According to DFT-r2SCAN, an O atom (bonded to 1 In, 1 Ga and 2 Zn; 3.54 Å from the defect) at an O vacancy with one H 2.2 Å away (charge -1; as H on metal; the missing O was bonded to 2 In and 1 Zn; the metals nearest to the vacant site are Zn at 1.7 Å, In at 2.0 Å, In at 2.4 Å, Zn at 2.9 Å and Ga at 3.5 Å) in amorphous In-Ga-Zn oxide (In:Ga:Zn = 2:1:2) (remark: such values missed their lab check; a learned potential made the glass; metals trap two of the electrons, and in HSE06 such forms are almost never as stable as charge +1) has a C_Q(¹⁷O) of -2.29 MHz and an electric field gradient asymmetry parameter of 0.53. At the r2SCAN+rVV10 level, an O atom (bonded to C, and to Cu of the surface; accepting an H bond from O) of intact adsorbed acetylacetone (enol) on pristine Cu(100) (coverage 0.99 per nm²) shows an O–C bond length of 1.32 Å, a distance from adsorbate O to the bonded surface Cu atom of 2.00 Å, an acceptor···H separation in the H bond accepted from O–H of 1.59 Å and a height z (z = 0 at the top heavy atom of the adsorbate-free surface) of 2.0 Å. At the r2SCAN+rVV10 level, P21/c Hf0.75Zr0.25O2 with 12.5% of the cations replaced by Y, charge-balanced by O vacancies at 3.12% site concentration (stress-free, one quasi-random Hf21Zr7Y4O62 cell) shows a mean static relative permittivity at constant strain of 17.6, a smallest eigenvalue of the static εr tensor at zero strain change of 15.2, an intermediate principal clamped static permittivity ε^S of 18.0 and an ε_max^S (static, largest principal value) of 19.5. At the r2SCAN with HSE06 band edges level, interstitial Pt in B-Nb2O5 in C2/c (remark: a lower state may be missing; the carriers may be the host's own; a charge may not be stable; a further charge may be stable) shows a most positive stable charge state of 6 e. According to transition-state theory on PBEsol, Cr_1 on Ru(10-10) (remark: the same calculation in r2SCAN+rVV10 missed its lab check on barriers) has an adatom hop rate per path along the easy diffusion direction at 25 °C of 1.7e+09 s⁻¹, an adatom hop rate per path along the easy diffusion direction at 100 °C of 8e+09 s⁻¹, an adatom hop rate per path along the easy diffusion direction at 250 °C of 4.8e+10 s⁻¹ and an adatom hop rate per path along the easy diffusion direction at 400 °C of 1.3e+11 s⁻¹. At the RPBE//r2SCAN+rVV10 level, the reaction Hf* + 4 F* + 2 Hdmae(g) → Hf vacancy + HfF2(dmae)2(g) + 2 HF(g) (dmae = 2-dimethylaminoethoxide) at a top Hf atom (originally bonded to 6 F) on HfF4(100) surface (1.52 nm² cell) (remark: r2SCAN+rVV10 missed its lab check on which materials etch) shows an energy change of the overall reaction per etched atom of 1.49 eV. According to DFT-r2SCAN, a Si atom occupying an Y lattice site next to a Ca atom occupying an Y lattice site in cubic yttrium oxide in Ia-3 (charge 0, on the Y site with 6 O at 2.25 to 2.33 Å) has a Bader effective charge of an individual O atom at a distance of 1.1 Å from the defect center of -1.60 e, a q_Bader(O) averaged over 2 atoms 2.6 Å from the defect center of -1.59 e, a Bader effective charge of an individual O atom at a distance of 2.7 Å from the defect center of -1.46 e, a Bader effective charge of an individual O atom at a distance of 2.9 Å from the defect center of -1.46 e, a Bader effective charge of an individual O atom at a distance of 3.0 Å from the defect center of -1.47 e and a Bader effective charge of an individual O atom at a distance of 3.4 Å from the defect center of -1.42 e. According to binary-encounter-Bethe (BEB) theory on G0W0 levels//ωB97X-D3(BJ), gaseous RhFCl2 (name: dichlorofluororhodium) (remark: not checked against measurements) has a Maxwell-averaged electron ionisation rate coefficient ⟨σv⟩ at Te = 2 eV of 2e-16 m³/s, a Maxwell-averaged electron ionisation rate coefficient ⟨σv⟩ at Te = 3 eV of 2e-15 m³/s, a Maxwell-averaged electron ionisation rate coefficient ⟨σv⟩ at Te = 5 eV of 1.5e-14 m³/s and a Maxwell-averaged electron ionisation rate coefficient ⟨σv⟩ at Te = 10 eV of 8.3e-14 m³/s. At the DFT-r2SCAN level, 4H-SiC (P63mc) with Tl on 6.25% of the Si sites (3.0×10²¹ cm⁻³) (periodic array of neutral dopants, site beside 4 C (hexagonal), at the undoped r2SCAN lattice, site symmetry 3m, no spin-orbit coupling) (remark: not checked against measurements; another form is close in energy, and other methods may prefer it; its carriers are neither clearly free nor bound; the valence band edge is ill-defined) shows a change in energy with doping of the lowest level split from the top of the valence band, for majority spin of -0.292 eV, a spectral weight of the lowest level of the split valence band edge (majority spin) of 60 %, a doping-induced shift of the second-lowest level of the split valence band edge (majority spin) of 0.613 eV and a majority-spin spectral weight carried by the second-lowest level arising from the splitting of the valence band maximum (VBM) of 29 %. According to ωB97M-V//ωB97X-D3(BJ), the protonolysis reaction Sn(CH3)I3(g) + HI(g) → SnI4(g) + CH4(g) has a κ_Eck at 100 °C for the highest-lying TS of 3.8, a κ_Eck at 200 °C for the highest-lying TS of 2.1, a κ_Eck at 300 °C for the highest-lying TS of 1.6 and a κ_Eck at 400 °C for the highest-lying TS of 1.4. According to ωB97M-V//r2SCAN+rVV10, O2 adsorbed on zb-ZnS(110) with one H2S per top-layer Zn, 1/3 dissociated into SH and H (coverage 0.82 per nm², intact) (remark: not checked against measurements; at best metastable, as a reacted form is lower in r2SCAN+rVV10) has an adsorbate binding energy Eb (more negative = stronger binding) of -0.14 eV. At the DFT (LDA) level, gallium-doped ZrO2 in the polar Pca2_1 phase, Ga on 6.25% of cation sites with compensating V_O on 1.56% of O sites (clamped to the polar phase's (001) plane at -3% biaxial strain, in its own lowest orientation, one quasi-random Zr30Ga2O63 cell) (remark: not checked against measurements) shows a short lattice constant of the pseudocubic cell of 4.857 Å, an intermediate pseudocubic lattice constant of 5.041 Å and a largest of the three pseudocubic cell lengths of 5.263 Å. At the HSE06 on r2SCAN geometries level, an O atom (bonded to 1 In, 1 Ga and 2 Zn at 1.94 to 2.27 Å) in amorphous InGaZnO_x (In/Ga/Zn molar ratio 2/1/3) (defect-free, quenched sample 6) (remark: such values missed their lab check; a learned potential made the glass; the sign means little, as η is near 1) shows a C_Q(¹⁷O) of -2.06 MHz. At the binary-encounter-Bethe (BEB) theory on G0W0 levels//ωB97X-D3(BJ) level, gaseous Mg(NHMe)2 (name: bis(methylamido)magnesium) (remark: not checked against measurements) shows an electron-impact total ionization cross section (TICS) at 70 eV of 15.1 Å², an electron-impact total ionization cross section (TICS) at 100 eV of 14.5 Å², an electron-impact total ionization cross section (TICS) at 200 eV of 11.2 Å², an electron-impact total ionization cross section (TICS) at 500 eV of 6.49 Å² and an electron-impact total ionization cross section (TICS) at 1000 eV of 3.90 Å². According to harmonic transition-state theory on rev-vdW-DF2, the reaction BH3* → BH2* + H* on Mo(321) precovered with 7.2 Cl per nm² (1.11 nm² cell) (remark: this method missed its lab check on clean surfaces' barriers; the layer rearranges into a higher form than its reference, and a lower one may exist) has a lg(k_rev/s⁻¹) at 300 °C, site-normalised, unit coverages of 8.4. At the LAK on r2SCAN geometries level, an O atom (bonded to 1 Ga and 3 Zn; to 1 Ga and 2 Zn without the defect; 2.87 Å from the defect) at interstitial H (charge -1; as H on metal; nearest metals Ga at 1.6 Å, Zn at 1.8 Å, Ga at 2.9 Å, Ga at 3.2 Å and Zn at 3.2 Å) in a-Ga-Zn-O (cation ratio Ga:Zn = 2:1) (remark: such values missed their lab check; a learned potential made the glass; usually not the lowest form at this charge; the sign means little, as η is near 1) shows a C_Q(¹⁷O) of -2.94 MHz. According to r2SCAN molecular dynamics, a knocked-on gallium atom in gallium nitride (GaN) in P63mc (wurtzite structure, bonded to 4 N, 192-atom cell at 0 K, kicked about 3° off [0001], 3° from pointing at a bonded neighbour, on a line that passes 0.1 Å from the N atom 1.9 Å ahead, one trajectory after a recoil of 42.8 eV) has a recoil atom displacement after 5.17 fs of 0.55 Å, a recoil atom displacement after 8.34 fs of 0.85 Å, a recoil atom displacement after 11.91 fs of 1.11 Å, a recoil atom displacement after 17.6 fs of 1.45 Å, a recoil atom displacement after 25.89 fs of 1.88 Å and a recoil atom displacement after 38.15 fs of 2.17 Å. According to DFT-r2SCAN, a vacant O site next to an Y atom occupying a Hf lattice site in hafnium oxide (HfO2) in Pca21 (in its lowest form at each charge) (remark: the supercell may bias an open shell's anisotropy; not checked against measurements) has a strain derivative of the formation energy in charge state 0 under tensile biaxial strain in the (001) plane of -57 meV/% and a strain derivative of the defect formation energy under uniaxial tension along [100], charge state 0 of -17 meV/%. At the r2SCAN on HSE06 geometries level, a P atom occupying a C lattice site next to a Be atom occupying a Si lattice site in 4H-silicon carbide (4H polytype, charge 0, spin 1/2, on the hexagonal site of Si and the quasi-cubic site of C, about C1 symmetry, nucleus: C with 4 Si at 1.88 to 1.90 Å, 5.97 Å from the atom with the most spin) shows an atomic spin population (Voronoi partitioning) of 0.043 electrons. At the DFT-HSE06 level, Ga on Si's site next to S on Si's site in diamond cubic Si in Fd-3m (charge 0, spin 1/2, about C3v symmetry) (remark: probably depends on the cell's size) shows a total spin population on the Ga atoms of 0.02 electrons, a total spin population on the S atoms of 0.04 electrons and a total spin population on the Si atoms of 0.93 electrons. At the DFT-r2SCAN level, interstitial Ag near the interface of amorphous Al2O3 on amorphous InGa3Zn2O8 (1.5 Å into the amorphous InGa3Zn2O8 from interface 2, bonded to 4 O at charge +3, bonded to 3 O + 1 Zn at charge +1) (remark: one site in one model; a metastable level in HSE06; the glass itself may hold the carrier; includes a wider rearrangement of the stack; the defect moves or rebonds away from this site; not converged with the cell's size) shows a (+3/+1) charge transition level above the VBM of amorphous InGa3Zn2O8 of 0.12 eV. At the optB86b-vdW on r2SCAN geometries level, Mn diffusing interstitially in AlTi2N in P63/mmc (remark: not checked against measurements) shows an in-plane migration barrier, (001) plane of 0.24 eV and a dissolution energy of Mn at the rate-limiting saddle point (reference: bulk manganese) of 2.64 eV. At the DFT-HSE06 level, a Pd atom occupying a Ga lattice site in zinc-blende gallium phosphide (with the pure elements as reservoirs) (remark: a hybrid suits this metal reservoir poorly; not checked against measurements) shows a formation energy with the Fermi level at midgap of 1.74 eV, a stable charge state q at midgap EF of -1 e, a ΔEf(q = +1) with the Fermi energy at the VBM of 1.87 eV, a ΔEf(q = 0) with the Fermi energy at the VBM of 2.23 eV, a ΔEf(q = -1) with the Fermi energy at the VBM of 2.87 eV and a ΔEf(q = -2) with the Fermi energy at the VBM of 4.35 eV. According to a collision-limit estimate on r2SCAN-D4//PBE0-D3(BJ), the gas-phase reaction Ga(CF3)Cl2 → GaCl2 + CF3 (remark: not checked against measurements) has an upper bound on log10(k∞/s⁻¹) at 200 °C of -9.1, an upper bound on log10(k∞/s⁻¹) at 300 °C of -4.2 and an upper bound on log10(k∞/s⁻¹) at 400 °C of -0.8.